DFT results

Calculations on $\mathrm{Ir_{Hf}}$ in monoclinic hafnium oxide (charge -2, spin 1/2, about C1 symmetry, nucleus: Hf with 7 O at 2.04 to 2.30 Å, 3.59 Å from the atom with the most spin) with DD-PBE0 on HSE06 geometries (remark: hardly checked against measurements for such a metal; this charge is never the stable one; the isotropic part lacks core polarization) yield an isotropic hyperfine coupling constant of ¹⁷⁷Hf of 19.0 MHz and a ¹⁷⁷Hf anisotropic hyperfine parameter b (A∥ = a + 2b) of 1.31 MHz.